First-principles data

crystal, space group, system, method, remark, result
Hf3ZrC4, "Pm-3m, no. 221", -, GGA-PBEsol, -, electron-phonon interaction constant lambda 0.175; average distance an electron travels between collisions at 300 K 22.85 nm
Mg2CuAgSb2, "P-4m2, no. 115", -, LDA, -, atomic volume 20 Å³ per atom
HgPb3S3Se, "R3m, no. 160", -, r²SCAN, -, lowest zone-center optical phonon frequency (negative if imaginary) 15.47 cm^-1
CaYZn, I4mm, -, HSE, -, Debye temperature (elastic) 287.4 K
CaBeSi, "F-43m, no. 216", -, GGA-PBEsol, -, lowest zone-center optical phonon frequency (negative if imaginary) 309.7 cm^-1; birefringence Δn (ne − no) 0.000
Ba2RuRhGe2, P-4m2, -1% uniaxial strain along [100], PBEsol+DMFT, -, largest persistent d-electron local moment in the paramagnet 0.058 μ_B; max. d-shell μ_inst 1.430 μ_B; effective mass enhancement 1.043
CsGaH4, F-43m, -, HISS, -, atomic volume 20 Å³ per atom
Sc2Zr3N4, "P-3m1, no. 164", -, BEEF-vdW, -, formation enthalpy -1.6 eV/atom
Sc2PBi, "P6_3/mmc, no. 194", -, r²SCAN, without LO-TO splitting, top zone-centre optical mode 299 cm^-1
3R-tungsten(IV) sulfide, "R3m, no. 160", -, PET-OMat-S+D3(BJ) (machine-learned potential), -, lowest zone-center optical phonon frequency (negative if imaginary) 292.9 cm^-1
BaNiIn, "P-6m2, no. 187", -, r²SCAN, -, formation enthalpy -0.2 eV/atom
SrBaZnN2, "I4mm, no. 107", -, r²SCAN, -, atomic volume 21 Å³ per atom
V5Mo, "P-3m1, no. 164", +2.4% biaxial strain in the (0001) plane, PET-OMAD-S (machine-learned potential), -, lowest zone-center optical phonon frequency (negative if imaginary) 149.5 cm^-1
Cd3ZnS2Te2, "R3m, no. 160", -, PET-OMAD-S (machine-learned potential), -, formation enthalpy -0.5 eV/atom
Cd3ZnS4, R3m, -, GGA-PBEsol, doubtful, static εr 10
Sn3Pb6Si, "R3m, no. 160", -, vdW-DF2, -, formation enthalpy 0.2 eV/atom
Cd7ZnSe8, "P3m1, no. 156", -, DD-RSH-CAM, -, computed band gap Eg 2.0 eV
TiNbCN, "Pmm2, no. 25", -, r²SCAN, -, atomic volume 11 Å³ per atom
InGa2P2Sb, "Cm, no. 8", -, r²SCAN, -, unit-cell edge length a 18.04 Å; lattice constant b 4.113 Å; cell length c 8.283 Å; density 4.872 g cm⁻³; average distance from each atom to its closest neighbor 2.462 Å; conventional unit-cell parameter β 103.7 deg
V2GaC, P63/mmc, -1.5% biaxial strain in the (0001) plane, HSE, -, average DOS within approximately ±0.2 eV of the Fermi level 0.420 states/eV per atom; total energy per atom referenced to zero strain 6.449 meV per atom; average in-plane stress (σxx + σyy)/2 (tensile > 0) -5.605 GPa
CoCuPd8, Cmmm, at 3 GPa, vdW-DF, -, computed band gap Eg 0.0 eV
In4Al2AsPSb4, "C2, no. 5", -, r²SCAN, -, atomic volume 30 Å³ per atom
RuPb, "Pm-3m, no. 221", -, WC, -, atomic volume 18 Å³ per atom
LiGaSeS, I212121, -, rev-vdW-DF2, without LO-TO splitting, top zone-centre optical mode 376 cm^-1